{"formula": "RbCu4S3", "sg": "P4/mmm, #123", "case": "Cu(i)^{0} defect, 32-atom cell", "xc": "PBE", "largest shift of a host atom [Å]": 2.030}
{"formula": "hcp Ru", "sg": "P63/mmc", "case": "neutral H interstitial, 36-atom cell", "xc": "r²SCAN", "largest shift of a host atom [Å]": 0.037}
{"formula": "GeSb2Se4", "sg": "R-3m, #166", "case": "Ge(i)^{0} defect, under +1.5% of biaxial strain in the (0001) plane (on the ordered crystal's own axes), 28-atom cell", "xc": "PBEsol", "largest shift of a host atom [Å]": 0.631}
{"formula": "zinc-blende SiGe", "case": "Li(i)^{0} defect, 54-atom cell", "xc": "PBEsol", "largest shift of a host atom [Å]": 0.086}
{"formula": "WNbS2Se2", "sg": "P-6m2, #187", "case": "W(i)^{0} defect, 24-atom cell", "xc": "PBE+D3(BJ)", "largest shift of a host atom [Å]": 0.988}
{"formula": "CdZnSi2O6", "sg": "R3, #146", "case": "Si(i)^{0} defect, 40-atom cell", "xc": "PBEsol", "largest shift of a host atom [Å]": 0.529}
{"formula": "bismuth oxytelluride", "sg": "I4/mmm, #139", "case": "Te(i)^{0} defect, 25-atom cell", "xc": "r²SCAN", "largest shift of a host atom [Å]": 0.777}
{"formula": "TaSnSe4", "sg": "P-3m1, #164", "case": "F(i)^{0} defect, 24-atom cell", "xc": "r²SCAN+D3(BJ)", "largest shift of a host atom [Å]": 0.474}
{"formula": "NaAgTe", "sg": "P4/nmm", "case": "neutral Te interstitial, 24-atom cell", "xc": "PBE", "largest shift of a host atom [Å]": 0.906}
{"formula": "boron phosphide", "sg": "Imm2, #44", "case": "Li(i)^{0} defect, under -1.2% of biaxial strain in the (110) plane, 32-atom cell", "xc": "PBEsol", "largest shift of a host atom [Å]": 0.059}
{"formula": "indium monosulfide", "sg": "C2/m, #12", "case": "S(i)^{0} defect, under +1% of biaxial strain in the (001) plane, 36-atom cell", "xc": "PBE+D3(BJ)", "largest shift of a host atom [Å]": 0.812}
{"formula": "NaLiAsPN4", "sg": "I-4, #82", "case": "O(i)^{0} defect, 32-atom cell", "xc": "PBEsol", "largest shift of a host atom [Å]": 0.513}
{"formula": "InGa2Bi3", "sg": "P3m1, #156", "case": "Li(i)^{0} defect, 24-atom cell", "xc": "PBE", "largest shift of a host atom [Å]": 0.212}
{"formula": "AuSn2", "sg": "Fm-3m", "case": "neutral Sn interstitial, 24-atom cell", "xc": "PBEsol", "largest shift of a host atom [Å]": 0.119}
{"formula": "A15 niobium-germanium", "case": "H(i)^{0} defect, 32-atom cell", "xc": "PBEsol", "largest shift of a host atom [Å]": 0.075}
{"formula": "GeSi2N4", "sg": "Cc, #9", "case": "Li(i)^{0} defect, 28-atom cell", "xc": "PBEsol", "largest shift of a host atom [Å]": 0.226}